According to r²SCAN, BaGe$_{2}$IrSn in I4mm has a mean atoms-in-molecules (AIM) charge on Ba of 1.24 e, a mean atoms-in-molecules (AIM) charge on Ir of -1.09 e, a mean atoms-in-molecules (AIM) charge on Sn of 0.02 e and a mean atoms-in-molecules (AIM) charge on Ge of -0.08 e.

At the HSE06 level, Be2SnGeP4 in I-4 shows a calculated E$_{g}$^dir of 1.85 eV, a calculated electronic band gap E$_{g}$ with SOC included of 1.59 eV and a calculated minimum direct band gap with spin-orbit coupling of 1.81 eV.

According to r²SCAN, AlV$_{14}$W in Cmmm has an average Bader volume per V atom of 13.1 Å^3, an average Bader volume per W atom of 21.6 Å^3 and an average Bader volume per Al atom of 14.2 Å^3.

At the r²SCAN level, Ca$_{5}$Mn$_{8}$O$_{24}$Sr$_{3}$ in P4/mmm shows a mean local plus induced spin moment per Mn atom of 2.9 μ_B.

According to r²SCAN, MnRu$_{2}$Sc in P4/mmm has a bare Drude plasma energy of 5.93 eV, a smallest eigenvalue of the unscreened plasma frequency tensor of 5.77 eV, a lowest plasmon energy ħω_pl of 11.06 eV, a Q$_{LSP}$ (−ε′/ε″) at 633 nm of 0.09, a fraction of incident sunlight absorbed by an opaque specimen of 39 % and a visible light transmittance of a 10 nm film of 25 %.

According to HSE06, O$_{13}$V$_{6}$ in C2/m has a calculated E$_{g}$ (one spin channel) of 3.71 eV.

At the r²SCAN level, Hf2ZrAlN in Cmcm shows an intraband plasma frequency of 3.91 eV, a root-mean-square Fermi velocity of 4.61 ×10⁵ m/s, a resistivity–mean free path product (ρλ) of 15.6 ×10⁻¹⁶ Ω m², an ω$_{p}$,min of 1.88 eV, a plasma frequency along the direction where it is highest of 5.67 eV and a figure of merit ρλ along the optimal transport axis of 8.06 ×10⁻¹⁶ Ω m².

At the r2SCAN+rVV10 level, Br$_{6}$InK$_{3}$Rb$_{2}$ in C2/m shows a volume of 36.7 Å^3/atom.